With MACE-MPA-0 (machine-learned potential), we obtain for C2 Ga1 V1 (R3m) (remark: without LO-TO splitting) an ω_max(Γ) of 628 1/cm.

Calculations on the (100) face of ordered SrZr0.5Ti0.5O3 (I4/m) (8.4 Å film) with DFT (r2SCAN) yield an average nearest-neighbor distance of 2.046 angstrom, a height difference between the highest and lowest nuclei in the film of 7.678 angstrom and a shortest interatomic distance d_min of 1.758 angstrom.

With HSE06@PBE, we obtain for a nanosheet of ordered GaSe0.5S0.5 (remark: doubtful) an IP of 6.58 eV.

With PBE+D3(BJ), we obtain for WMo3Se8 (Pmm2) a cell volume per atom of 19.7 Å^3/atom.

Calculations on the (110) surface of Fe4Ni (I4/m) (13.3 Å film) with DFT (PBEsol) yield a magnetization M of 2.27 μ_B/atom.

Calculations on the (11-20) face of C2 Si1 W1 (P3m1) (7.7 Å film) with optB86b-vdW yield a work function φ of 4.77 eV.

Calculations on the (010) face of Al1 B1 N2 (Cm) (4.0 Å film) with DFT (PBE) yield an average nearest-neighbor distance of 1.526 angstrom, a height difference between the highest and lowest nuclei in the film of 3.030 angstrom and a shortest interatomic distance d_min of 1.318 angstrom.

Calculations on the (11-20) face of B1 In1 P2 (R3m) (5.4 Å film) with DFT (PBEsol) yield a surface energy γ of 0.23 J m⁻².